- VCoSi [Pnma], +1% (001) biaxial strain, out-of-plane dimension fixed: DFT-PBE near-Fermi-level density of states (DOS, window half-width ≈ 0.4 eV) 0.817 states/eV per atom, energy difference ΔE with respect to the unstrained lattice 3.385 meV/atom, direction-averaged in-plane stress σip (positive for tension) 4.518 GPa
- WMo2ReS8 [Pmm2], +1.5% [001] uniaxial strain, lateral dimensions fixed: PBE+D3(BJ) (remark: doubtful: the average over energy may be far from the value at the Fermi level itself, and can even change the other way) near-Fermi-level density of states (DOS, window half-width ≈ 0.4 eV) 0.235 states/eV per atom
- NbWMo2Se8 [Pmm2], +0.8% isotropic strain within the (010) plane: PBE+D3(BJ) (remark: doubtful) near-Fermi-level density of states (DOS, window half-width ≈ 0.4 eV) 0.258 states/eV per atom
- Li7Ge2 [Cmmm], on the lattice of Li7Sn2: rev-vdW-DF2 near-Fermi-level density of states (DOS, window half-width ≈ 0.4 eV) 0.212 states/eV per atom
- W2MoReS8 [Cm], -1% isotropic strain within the (100) plane: PBE+D3(BJ) near-Fermi-level density of states (DOS, window half-width ≈ 0.4 eV) 0.226 states/eV per atom, energy difference ΔE with respect to the unstrained lattice 2.816 meV/atom, direction-averaged in-plane stress σip (positive for tension) -2.476 GPa
- InB5P6 [Amm2]: DFT (LDA) near-Fermi-level density of states (DOS, window half-width ≈ 0.4 eV) 0.096 states/eV per atom
- Co6HfZr2Si6 [C2/m]: AM05 near-Fermi-level density of states (DOS, window half-width ≈ 0.4 eV) 0.588 states/eV per atom
- L12 NiPt3 [Pm-3m], -2.4% biaxial strain in the (110) plane: DFT-PBE near-Fermi-level density of states (DOS, window half-width ≈ 0.4 eV) 1.416 states/eV per atom, largest single-site spin moment (m_max) 0.866 μ_B